Simulation summary

Formula & Space group & Functional & Total magnetic moment per atom [μB per atom] \\
\hline
Co$_2$Fe$_6$NiY$_3$ & #166 & DFT-r2SCAN & 1.47 \\